Simulation summary

Compound, Symmetry, Method, V/N [Å^3/atom]
rhombohedral CdCu4S4Se, "R3m, rhombohedral", r2SCAN meta-GGA, 19.1
orthorhombic CsRbLi2I4, "Imm2, orthorhombic", r2SCAN meta-GGA, 41.7